Calculated properties

compound	space group	case	functional	remark	result
tetragonal Ca2FeO3Br	P4/nmm	-	LDA	not the ground state	magnetic moment per atom 0.62 Bohr magnetons per atom
Ga5Al3N5As3	Pm	-	HSE06	doubtful: it includes the strain energy of another functional's geometry	ΔE_f -0.02 eV per atom
tetragonal ErNiGa5	P4/mmm	-	SevenNet-0 (machine-learned potential)	-	ΔE_f -0.48 eV per atom
orthorhombic BeZn3Se2Te2	Pmm2	-	TASK	-	calculated E_g^dir 2.804 eV
rhombohedral TaTiNbW4Cr	R-3m	100% unlike-species pairs, R-3m ordering	PBEsol	-	volume per atom 15.5 Å3/atom
tetragonal Rb2TlScCl6	P4/mmm	-	r2SCAN	-	ρ 3.163 g cm⁻³; avg. NN distance r_NN 2.796 Å; a 5.489 Å; unit cell dimension c 11.03 Å; ⟨d_NN⟩ (Rb site, 12-fold coordination) 3.934 Å
trigonal TlNiAlF6	P312	+3.6% (0001) biaxial strain, out-of-plane dimension fixed	mBJ	-	effective mass of electrons 6.91 m0
tetragonal Pd4Ag2AlZn	P4/mmm	-	PET-MAD-S 1.6 (machine-learned potential)	-	softest optical mode frequency at q = 0 (negative if unstable) 101.5 cm^-1